Q: What does VASP (PBE) give for Sn in Si(001) at +3.5% strain under Cl at Δμ = −0.45 eV?
A: The surface energy γ is 0.773 J m-2, the surface stress (mean) is 0.132 N/m, the distance to the nearest boundary in the phase diagram is 0.42 eV and the segregation energy ΔE_seg is -0.109 eV.